formula & space group & method & R(450 nm) [%] & R(550 nm) [%] & R(633 nm) [%] & R(650 nm) [%] \\
\hline
Rh3Zn2Ge & P-3m1 & r2SCAN & 49 & 51 & 48 & 48 \\
Hf$_2$MgC & R$\bar{3}$m, #166 & r2SCAN & 52 & 51 & 55 & 55 \\
EuPb2Bi & P4/mmm & r2SCAN+rVV10 & 69 & 75 & 74 & 74 \\
MgFeRhPd & F-43m & r2SCAN & 57 & 53 & 55 & 55 \\
WRuB & Pnma & r2SCAN & 56 & 54 & 58 & 58 \\
Pt$_3$Nb$_2$Ta & Pmma, #51 & r2SCAN & 55 & 63 & 64 & 64 \\
Ni$_2$CoW & I$\bar{4}$m2, #119 & r2SCAN & 62 & 60 & 59 & 58 \\
AgGa3Al4 & Imm2 & r2SCAN & 88 & 87 & 87 & 87 \\
Ir$_3$Sm$_2$Ge$_5$ & Ibam, #72 & r2SCAN & 43 & 42 & 43 & 43 \\
Al$_2$GaBa$_2$ & C2/m, #12 & r2SCAN & 46 & 41 & 44 & 44 \\
Sr2Au4ZnIn3 & P-4m2 & r2SCAN & 68 & 70 & 72 & 72 \\
BiPd$_2$Ca & Pmmn, #59 & r2SCAN & 46 & 51 & 52 & 52 \\
GaPt$_2$Sc$_3$ & P4/mmm, #123 & r2SCAN & 39 & 48 & 55 & 56 \\
NbP & I4$_1$md, #109 & r2SCAN & 46 & 50 & 51 & 51 \\
Sn$_{12}$La$_3$Ca & P4/mmm, #123 & r2SCAN & 68 & 73 & 75 & 76 \\
La2GeTe & R-3m & r2SCAN+rVV10 & 36 & 33 & 30 & 31 \\
TbPdSb & P63/mmc & r2SCAN & 40 & 51 & 50 & 50 \\
Y$_2$Si & P$\bar{6}$2m, #189 & r2SCAN & 44 & 48 & 48 & 48 \\
Y$_3$PSe$_2$ & Immm, #71 & r2SCAN & 17 & 10 & 37 & 44 \\
Ni3As & Cmcm & r2SCAN & 50 & 58 & 60 & 60 \\
Al$_4$Pd$_2$SrBa & Amm2, #38 & r2SCAN & 40 & 42 & 53 & 55 \\
ZnTi$_2$C & R$\bar{3}$m, #166 & r2SCAN & 48 & 43 & 47 & 47 \\
IrO$_3$ & P6$_3$22, #182 & r2SCAN & 50 & 52 & 55 & 56 \\
Sn$_4$RhSc & I4/mcm, #140 & r2SCAN & 51 & 54 & 55 & 54 \\